{"compound": "GeO4Sn", "space_group": "I4_1/a", "method": "r2SCAN", "volume [Å3/atom]": 10.3}
{"compound": "N7V3W4", "space_group": "P3m1", "system": "under uniaxial strain of -0.8% in the [0001] direction", "method": "r2SCAN", "volume [Å3/atom]": 9.5}